DFT results

- SiGe in P-4m2, #115, As dopant on a Ge site (next to 4 Si), 1 in 32: r2SCAN meta-GGA (remark: doubtful) ΔE_sub 0.4 eV
- RuSi4P4 in P1, Al substituting for Si (site 2 of 4), 1 in 16: r2SCAN meta-GGA ΔE_sub 0.8 eV
- Zr2PtGa2 in P4/mbm, #127, Nb dopant on a Zr site, 1 in 12: DFT (PBEsol) ΔE_sub 1.0 eV
- B20 FeSi, Zr dopant on a Fe site, 1 in 32: DFT (PBEsol) (remark: doubtful) ΔE_sub 1.8 eV
- L12 TiAl3 in Pm-3m, In substituting for Ti, 1 in 8: DFT-LDA (remark: doubtful: it includes the strain energy of another functional's geometry) ΔE_sub 2.9 eV
- ScGe2TaO8 in I-4m2, S substituting for O (site 1 of 2), 1 in 32: r²SCAN+D3(BJ) ΔE_sub 4.3 eV
- HfZrInAl in P4mm, Ge substituting for Al, 1 in 8: OFR2 (remark: doubtful: it includes the strain energy of another functional's geometry) ΔE_sub -0.2 eV
- MoIr2Rh in Cmcm, #63, Ni dopant on a Rh site, 1 in 8: HSE06 hybrid DFT ΔE_sub 0.8 eV